Calculated properties

- InScO₃ in P3m1: PBEsol effective mass of electrons 0.34 m_0